[r2SCAN + SOC] alpha-zirconium diantimonide, r2SCAN structure, axes c < a < b: Sharvin conductance per unit area through the (001) plane = 0.0831 ×10¹⁵ S/m², Sharvin conductance per unit area through the (100) plane = 0.0642 ×10¹⁵ S/m², Sharvin conductance per unit area through the (010) plane = 0.109 ×10¹⁵ S/m², Sharvin conductance per unit area through the (110) plane = 0.0796 ×10¹⁵ S/m², Sharvin conductance per unit area through the (101) plane = 0.0827 ×10¹⁵ S/m², Sharvin conductance per unit area through the (011) plane = 0.0860 ×10¹⁵ S/m²
[LAK] orthorhombic SrPdGa3 [Cmcm], r2SCAN structure, axes c < a < b: Sharvin conductance per unit area through the (001) plane = 0.363 ×10¹⁵ S/m², Sharvin conductance per unit area through the (100) plane = 0.338 ×10¹⁵ S/m², Sharvin conductance per unit area through the (010) plane = 0.281 ×10¹⁵ S/m², Sharvin conductance per unit area through the (110) plane = 0.333 ×10¹⁵ S/m², Sharvin conductance per unit area through the (101) plane = 0.351 ×10¹⁵ S/m², Sharvin conductance per unit area through the (011) plane = 0.352 ×10¹⁵ S/m²
[DFT (r2SCAN)] CaAuCd [Pnma], r2SCAN structure, axes b < a < c: Sharvin conductance per unit area through the (001) plane = 0.419 ×10¹⁵ S/m², Sharvin conductance per unit area through the (100) plane = 0.392 ×10¹⁵ S/m², Sharvin conductance per unit area through the (010) plane = 0.459 ×10¹⁵ S/m², Sharvin conductance per unit area through the (110) plane = 0.478 ×10¹⁵ S/m², Sharvin conductance per unit area through the (101) plane = 0.410 ×10¹⁵ S/m², Sharvin conductance per unit area through the (011) plane = 0.476 ×10¹⁵ S/m²
[hybrid DFT (HSE06)] rhombohedral YNi12B6 [R-3m], r2SCAN structure: Sharvin conductance per unit area through the (0001) plane = 0.558 ×10¹⁵ S/m², Sharvin conductance per unit area through the (10-10) plane = 0.506 ×10¹⁵ S/m², Sharvin conductance per unit area through the (11-20) plane = 0.498 ×10¹⁵ S/m², Sharvin conductance per unit area through the (10-11) plane = 0.521 ×10¹⁵ S/m²
[r2SCAN + SOC] NaCl-type tin arsenide (remark: not checked against measurements): Sharvin conductance per unit area through the (001) plane = 0.689 ×10¹⁵ S/m², Sharvin conductance per unit area through the (110) plane = 0.792 ×10¹⁵ S/m², Sharvin conductance per unit area through the (111) plane = 0.838 ×10¹⁵ S/m², average Sharvin conductance per unit area over all plane orientations = 0.779 ×10¹⁵ S/m²
[r2SCAN + SOC] cubic Pt7Cu [Fm-3m] (remark: not checked against measurements): Sharvin conductance per unit area through the (001) plane = 1.26 ×10¹⁵ S/m², Sharvin conductance per unit area through the (110) plane = 1.28 ×10¹⁵ S/m², Sharvin conductance per unit area through the (111) plane = 1.21 ×10¹⁵ S/m², average Sharvin conductance per unit area over all plane orientations = 1.27 ×10¹⁵ S/m²
[LAK] orthorhombic La3Sn4 [Cmcm], r2SCAN structure, axes a < b < c: Sharvin conductance per unit area through the (111) plane = 0.209 ×10¹⁵ S/m²
[r2SCAN + SOC] tetragonal Pd5TlAs [P4/mmm], r2SCAN structure: Sharvin conductance per unit area through the (001) plane = 0.260 ×10¹⁵ S/m², Sharvin conductance per unit area through the (100) plane = 0.194 ×10¹⁵ S/m², Sharvin conductance per unit area through the (110) plane = 0.208 ×10¹⁵ S/m², Sharvin conductance per unit area through the (101) plane = 0.215 ×10¹⁵ S/m², Sharvin conductance per unit area through the (111) plane = 0.214 ×10¹⁵ S/m²
[hybrid DFT (HSE06)] orthorhombic Sc3Ni4Si4 [Immm], r2SCAN structure, axes a < b < c: Sharvin conductance per unit area through the (111) plane = 0.313 ×10¹⁵ S/m²
[DFT (PBEsol)] cubic Au3Cd [Pm-3m] (remark: not checked against measurements): Sharvin conductance per unit area through the (001) plane = 0.829 ×10¹⁵ S/m², Sharvin conductance per unit area through the (110) plane = 0.871 ×10¹⁵ S/m², Sharvin conductance per unit area through the (111) plane = 0.840 ×10¹⁵ S/m², average Sharvin conductance per unit area over all plane orientations = 0.847 ×10¹⁵ S/m²
[TASK] tetragonal CaNi2P2 [I4/mmm] (remark: not checked against measurements): Sharvin conductance per unit area through the (001) plane = 0.664 ×10¹⁵ S/m², Sharvin conductance per unit area through the (100) plane = 0.573 ×10¹⁵ S/m², Sharvin conductance per unit area through the (110) plane = 0.567 ×10¹⁵ S/m², Sharvin conductance per unit area through the (101) plane = 0.593 ×10¹⁵ S/m², Sharvin conductance per unit area through the (111) plane = 0.572 ×10¹⁵ S/m², average Sharvin conductance per unit area over all plane orientations = 0.611 ×10¹⁵ S/m²
[DFT (r2SCAN)] cubic LuNi4Sn [F-43m], r2SCAN structure: Sharvin conductance per unit area through the (001) plane = 0.455 ×10¹⁵ S/m², Sharvin conductance per unit area through the (110) plane = 0.481 ×10¹⁵ S/m², Sharvin conductance per unit area through the (111) plane = 0.489 ×10¹⁵ S/m²
[r2SCAN + SOC] L12 ZrPt3, r2SCAN structure: Sharvin conductance per unit area through the (001) plane = 0.0982 ×10¹⁵ S/m², Sharvin conductance per unit area through the (110) plane = 0.109 ×10¹⁵ S/m², Sharvin conductance per unit area through the (111) plane = 0.112 ×10¹⁵ S/m²
[r2SCAN + SOC] Mo2Ni6P3 [Pmmn], r2SCAN structure, axes a < c < b: Sharvin conductance per unit area through the (111) plane = 0.368 ×10¹⁵ S/m²
[DFT (PBEsol)] tetragonal Ta2Si (ditantalum silicide) [I4/mcm], r2SCAN structure: Sharvin conductance per unit area through the (001) plane = 0.472 ×10¹⁵ S/m², Sharvin conductance per unit area through the (100) plane = 0.393 ×10¹⁵ S/m², Sharvin conductance per unit area through the (110) plane = 0.393 ×10¹⁵ S/m², Sharvin conductance per unit area through the (101) plane = 0.448 ×10¹⁵ S/m², Sharvin conductance per unit area through the (111) plane = 0.446 ×10¹⁵ S/m²
[DFT (r2SCAN)] orthorhombic TaCoSi [Pnma], r2SCAN structure, axes b < a < c: Sharvin conductance per unit area through the (111) plane = 0.150 ×10¹⁵ S/m²